{"compound": "(110) Hf2PdCu surface", "space_group": "P4/mmm, no. 123", "system": "9.2 Å thin film", "method": "HISS", "density of states N(E) averaged over approximately EF ± 0.2 eV [states/eV per atom]": 0.698}
{"compound": "MgV4GaC2", "space_group": "P-6m2, no. 187", "method": "r2SCAN+D3(BJ)-ATM", "density of states N(E) averaged over approximately EF ± 0.2 eV [states/eV per atom]": 0.540}
{"compound": "(001) Cu6Zn5Ge surface", "space_group": "P2/m, no. 10", "system": "12.7 Å thin film", "method": "vdW-DF3-opt1", "density of states N(E) averaged over approximately EF ± 0.2 eV [states/eV per atom]": 0.292}
{"compound": "V3Cr3Ge2", "space_group": "R32, no. 155", "method": "DFT (PBEsol)", "density of states N(E) averaged over approximately EF ± 0.2 eV [states/eV per atom]": 0.488, "shear modulus (VRH average) [GPa]": 132.0, "polycrystalline Young's modulus (Hill) [GPa]": 332.1, "elastic constant C11 [GPa]": 400.6, "elastic constant C12 [GPa]": 139.1, "elastic constant C13 [GPa]": 147.9}
{"compound": "L12 TiIr3", "space_group": "Pm-3m, no. 221", "method": "DFT (PBEsol)", "density of states N(E) averaged over approximately EF ± 0.2 eV [states/eV per atom]": 0.666, "average Fermi velocity [10⁵ m/s]": 4.910}
{"compound": "TlInSe", "space_group": "C2/m", "method": "DFT-LDA", "density of states N(E) averaged over approximately EF ± 0.2 eV [states/eV per atom]": 0.182}
{"compound": "Sc5FeZn4", "space_group": "P4/mmm", "system": "(110) surface, 6.8 Å film", "method": "DFT (PBEsol)", "density of states N(E) averaged over approximately EF ± 0.2 eV [states/eV per atom]": 1.069, "DOS spin polarization near EF [%]": -14.86, "highest spin magnetic moment among all atomic sites [Bohr magnetons]": 1.250}
{"compound": "(001) B20 NiSi surface", "system": "11.2 Å thin film", "method": "DFT (PBEsol)", "density of states N(E) averaged over approximately EF ± 0.2 eV [states/eV per atom]": 0.347}
{"compound": "MoSn4S10", "space_group": "C2/m, no. 12", "system": "nanosheet, 1L", "method": "DFT-LDA", "density of states N(E) averaged over approximately EF ± 0.2 eV [states/eV per atom]": 0.344, "DOS spin polarization near EF [%]": 27.81, "highest spin magnetic moment among all atomic sites [Bohr magnetons]": 0.725}
{"compound": "(10-10) Mn2Fe3Al4 surface", "space_group": "P-3m1, no. 164", "system": "7.1 Å thin film", "method": "PBEsol+SOC", "density of states N(E) averaged over approximately EF ± 0.2 eV [states/eV per atom]": 0.840, "highest spin magnetic moment among all atomic sites [Bohr magnetons]": 3.518, "maximum absolute m_orb over all atomic sites [Bohr magnetons]": 0.049}
{"compound": "Ni2Sn3", "system": "(0001) surface slab, thickness ≈ 12 Å, Ge substituted for the outermost Sn", "method": "MGGAC", "remark": "doubtful", "density of states N(E) averaged over approximately EF ± 0.2 eV [states/eV per atom]": 0.455}
{"compound": "WSnS4", "space_group": "Cm", "system": "sheet, 3 layers", "method": "r2SCAN meta-GGA", "density of states N(E) averaged over approximately EF ± 0.2 eV [states/eV per atom]": 0.253}
{"compound": "Mg2Pd4Sn3", "system": "(001) surface slab, ~9 Å slab cut parallel to {0001} of the hexagonal parent structure, with Si occupying the outermost Sn sites", "method": "HSE12s", "density of states N(E) averaged over approximately EF ± 0.2 eV [states/eV per atom]": 0.315}
{"compound": "(001) Fe8Sn surface", "space_group": "I4/mmm, no. 139", "system": "7.1 Å thin film", "method": "HISS", "density of states N(E) averaged over approximately EF ± 0.2 eV [states/eV per atom]": 0.143, "DOS spin polarization near EF [%]": 46.37, "highest spin magnetic moment among all atomic sites [Bohr magnetons]": 3.275}
{"compound": "HfTiV2N4", "space_group": "R3m", "method": "MGGAC", "density of states N(E) averaged over approximately EF ± 0.2 eV [states/eV per atom]": 0.564}
{"compound": "SrRhGa3", "space_group": "I4mm, no. 107", "method": "r2SCAN+SOC", "density of states N(E) averaged over approximately EF ± 0.2 eV [states/eV per atom]": 0.496}